DFT results

[LAK on r2SCAN geometries] a-Ga-Zn-O (cation ratio Ga:Zn = 2:1), O atom (bonded to 1 Ga and 2 Zn; 3.53 Å from the defect) at an O vacancy holding two H (charge +2; as one H on metal and a hydroxyl; the missing O was bonded to 2 Ga and 2 Zn; nearest metals Ga at 1.7 Å, Ga at 2.3 Å, Zn at 2.4 Å, Zn at 2.5 Å and Ga at 3.5 Å) (remark: such values missed their lab check; a learned potential made the glass): ¹⁷O quadrupole coupling constant (C_Q) = 3.91 MHz
[HSE06 on r2SCAN geometries] amorphous multicomponent oxide with In, Ga and Zn cations in a mole ratio of 2:3:1, O atom (bonded to 3 In and 1 Zn; 3.60 Å from the defect) at an O vacancy (charge +2; the missing O was bonded to 2 In and 2 Ga; nearest metals Ga at 2.2 Å, In at 2.4 Å, In at 2.5 Å, Ga at 3.0 Å and Ga at 3.3 Å) (remark: such values missed their lab check; a learned potential made the glass): ¹⁷O quadrupole coupling constant (C_Q) = 2.15 MHz
[HSE06 on r2SCAN geometries] amorphous multicomponent oxide with In, Ga and Zn cations in a mole ratio of 3:2:1, O atom (bonded to 2 In and 1 Ga; to 3 In and 1 Ga without the defect; 3.40 Å from the defect) at an O vacancy with one H 6.8 Å away (charge +1; as H on metal; the missing O was bonded to 2 In, 1 Ga and 1 Zn; the metals nearest to the vacant site are Zn at 1.9 Å, In at 1.9 Å, Ga at 2.3 Å, In at 2.5 Å and In at 3.4 Å) (remark: such values missed their lab check; a learned potential made the glass; includes a lasting rearrangement of the glass): ¹⁷O quadrupole coupling constant (C_Q) = 5.05 MHz
[r2SCAN] a-In-Ga-O (cation ratio In:Ga = 1:2), O atom (bonded to 1 In and 3 Ga; 2.41 Å from the defect) at interstitial H (charge +1; as a hydroxyl; nearest metals Ga at 2.4 Å, Ga at 2.5 Å, In at 2.5 Å, Ga at 2.6 Å and In at 2.8 Å) (remark: such values missed their lab check; a learned potential made the glass): ¹⁷O quadrupole coupling constant (C_Q) = 2.66 MHz, quadrupolar asymmetry parameter ηQ = 0.14
[r2SCAN] a-Ga-Zn-O (cation ratio Ga:Zn = 1:1), O atom (bonded to 1 Ga and 2 Zn; 2.75 Å from the defect) at an O vacancy (charge +2; the missing O was bonded to 1 Ga and 2 Zn; nearest metals Zn at 1.9 Å, Ga at 2.4 Å, Zn at 2.4 Å, Ga at 2.7 Å and Zn at 2.8 Å) (remark: such values missed their lab check; a learned potential made the glass): ¹⁷O quadrupole coupling constant (C_Q) = 5.15 MHz, quadrupolar asymmetry parameter ηQ = 0.40
[LAK on r2SCAN geometries] amorphous multicomponent oxide with In, Ga and Zn cations in a mole ratio of 1:4:1, O atom (bonded to 1 In, 2 Ga and 1 Zn; 2.65 Å from the defect) at interstitial H (charge -1; as a hydroxyl; nearest metals Ga at 2.5 Å, In at 2.7 Å, In at 2.8 Å, In at 3.2 Å and Ga at 3.2 Å) (remark: such values missed their lab check; a learned potential made the glass; metals trap two of the electrons, and in HSE06 such forms are almost never as stable as charge +1): ¹⁷O quadrupole coupling constant (C_Q) = -3.11 MHz
[HSE06 on r2SCAN geometries] a-Ga-Zn-O (cation ratio Ga:Zn = 5:1), O atom (bonded to 3 Ga; 3.85 Å from the defect) at interstitial H (charge -1; as a hydroxyl; nearest metals Ga at 2.4 Å, Ga at 2.5 Å, Ga at 2.5 Å, Ga at 2.6 Å and Zn at 2.6 Å) (remark: such values missed their lab check; a learned potential made the glass; metals trap two of the electrons; includes a lasting rearrangement of the glass): ¹⁷O quadrupole coupling constant (C_Q) = 6.14 MHz
[LAK on r2SCAN geometries] a-In-Ga-O (cation ratio In:Ga = 1:5), O atom (bonded to 2 In and 1 Ga; 3.51 Å from the defect) at interstitial H (charge -1; as a hydroxyl; nearest metals Ga at 2.3 Å, Ga at 2.8 Å, Ga at 2.8 Å, Ga at 2.8 Å and Ga at 3.2 Å) (remark: such values missed their lab check; a learned potential made the glass; the structure isn't a minimum in HSE06; metals trap two of the electrons, and in HSE06 such forms are almost never as stable as charge +1): ¹⁷O quadrupole coupling constant (C_Q) = 5.17 MHz